Calculated properties

Crystal; Symmetry; System; Functional; Volume [Å3/atom]
Ag2 In1 Y2; P4/mbm, tetragonal; -; r2SCAN; 23.8
Hg1 Ir9 Sn8 Te2; P-3m1, trigonal; -; r2SCAN; 21.3
As4 In2 Si1 Zn1; I-4, tetragonal; -; r2SCAN; 24.7
Ni1 Rh2 Zn1; Fm-3m, cubic; -; r2SCAN; 12.9
Co1 Ge1 O6 Sr2; P4/mmm, tetragonal; -; r2SCAN; 11.0
Hf1 N3 V2; Immm, orthorhombic; spin-paired calculation; r2SCAN; 9.8
Ag15 Al7 B8 Gd1 Li1 O32; P1, triclinic; -; r2SCAN; 10.9
Bi4 O11 Ta2; P-1, triclinic; -; HSE06; 14.7